First-principles data

compound  space group  case  method  remark  result
clean alpha-Al$_2$O$_3$ (0001)  -  ordered monolayer of the alcohol C4H10O (R-OH → RO* + H*, R = butyl, H* on a surface anion), 3.41 molecules per nm², 2 per cell  rev-vdW-DF2  protons moved, so the layer isn't quite the equation's product; a surface atom has sunk, which raises the work function, and another form may be as low  number of gauche torsions along the tails, N$_g$ 0 per cell; ⟨N$_{bonds}$⟩ (molecule–surface) 1 per molecule; mean bond length between adsorbate O and surface Al 1.81 angstrom
amorphous MoO$_3$ slab with a surface OH density of 4.1 per nm², modeling the native oxide on molybdenum  -  reaction Hf(NMe2)4 → Hf(NMe2)3* + NMe2* (Hf(NMe2)4 = tetrakis(dimethylamido)hafnium) at a full inhibitor layer of butanethiol (bound by BuSH + OH* → C4H9S* + H2O; 4.1 per nm²), less one molecule per cell,, 1.46 nm² cell, gas at 10 Pa  transition-state theory on HSE06-D3(BJ)//r²SCAN+rVV10  not checked against measurements; from a constrained structure, not a true saddle; in the adsorbed product the ligand only bridges to the surface; one patch of a glass that a learned potential made; the product can fall back, so it assumes a further step that takes 1 s; with estimated vibrations  log10 of the net rate per site in s⁻¹ at 150 °C, ignoring competing reactions -12.2; log10 of the net rate per site in s⁻¹ at 250 °C, ignoring competing reactions -13.0; log10 of the net rate per site in s⁻¹ at 350 °C, ignoring competing reactions -13.5
YWC$_2$  Pnma, #62  r2SCAN structure, axes b < a < c  r²SCAN  -  mean Fermi velocity v$_F$ 4.62 ×10⁵ m/s
cubic diamond (C)  -  substitutional indium atom (In$_{\mathrm{C}}$), charge -1, no free-carrier scattering, 1e20 defects/cm³, 300 K, relaxation-time approximation  HSE06 (partly with r²SCAN force constants) + T-matrix and Boltzmann transport  the same calculation in r2SCAN missed its lab check on dopants that give free carriers; from a small supercell, whose images affect the defect strongly  phonon frequency f_50 at 50% of the accumulated κ$_{ph}$ 12 THz; phonon MFP at 50% thermal conductivity accumulation 140 nm
non-crystalline InGaZnO$_4$  -  O atom (bonded to 1 Ga and 3 Zn; 2.37 Å from the defect) at interstitial H (charge -1; as a hydroxyl; nearest metals Zn at 2.1 Å, Ga at 2.4 Å, In at 2.5 Å, Zn at 2.6 Å and Zn at 2.7 Å)  r²SCAN  such values missed their lab check; a learned potential made the glass; metals trap two of the electrons, and in HSE06 such forms are almost never as stable as charge +1; includes a lasting rearrangement of the glass; the sign means little, as η is near 1  NQCC C_Q for ¹⁷O -1.40 MHz; asymmetry parameter of the nuclear quadrupole interaction 0.93
Cl at the Ir(111)/TiN(001) coincidence interface  -  one solute atom per 1.02 nm², matched at 16:11 surface cells, rotated by 4.3°, TiN strained by 3.6% and 0.3%  r²SCAN  not checked against measurements; an idealized interface, with no sites tried inside the TiN  free-surface segregation energy of a solute from a substitutional site in bulk Ir to the Ir fracture surface (negative if bound) -6.28 eV
H$_2$O$_2$ adsorption complex on clean W(110)  -  coverage 0.88 per nm², intact  r²SCAN+rVV10  this method missed its lab check; at best metastable, as a reacted form is lower in r2SCAN+rVV10  E$_{ads}$ (negative for stable adsorption) -1.02 eV
a 3-layer stack of GaS in AbbA BccB AbbA stacking  -  sites lettered from the bottom, anions in capitals  rev-vdW-DF2 with spin-orbit coupling  not checked against measurements  theoretical band-gap energy 1.84 eV